Crystal; Case; Functional; Remark; EA [eV]
gallium selenide (GaSe); two-dimensional crystal, bilayer, 180° twist, Se above a hollow site; PBEsol+D3(BJ); -; 3.84
WSeTe; two-dimensional crystal, bilayer, 180° twist, Se above a hollow site; PBE+D3(BJ); doubtful; 3.16
tin disulfide (SnS2); two-dimensional crystal; HSE; -; 4.95
InGaSe2; sheet; PBE+D3(BJ); doubtful; 4.28
gallium(II) sulfide (GaS); two-dimensional crystal, bilayer, 180° twist, S above a hollow site; r²SCAN+D3(BJ); -; 3.83
molybdenum ditelluride (MoTe2); two-dimensional crystal, bilayer, 0° twist, Te at the hollow site; GGA-PBE; doubtful; 3.79
tungsten disulfide (WS2); two-dimensional crystal; r²SCAN+rVV10; -; 3.95
indium monoselenide (InSe); two-dimensional crystal; r²SCAN; -; 4.25
tungsten ditelluride (WTe2); two-dimensional crystal, parallel-stacked bilayer, Te on top of Te; rev-vdW-DF2; -; 3.83